DFT results

- InGaZnO4 quenched into the amorphous state at 3 K ps⁻¹, O atom (neighbours Ga at 1.88 Å (which has 4 O), Ga at 1.89 Å (4 O), In at 2.17 Å (5 O); H at 2.22 Å; 2.22 Å from the defect) at interstitial H (charge 0; as H on metal; nearest metals Zn at 1.8 Å, Ga at 2.1 Å, Ga at 2.4 Å, Ga at 2.6 Å and Ga at 3.3 Å): LAK on r2SCAN geometries (remark: a learned potential made the glass; the structure isn't a minimum in HSE06; this form is never the stable one in HSE06) atomic s spin population ρ_s in the PAW sphere 0.005 electrons, p spin population ρ_p inside the atom's PAW sphere 0.071 electrons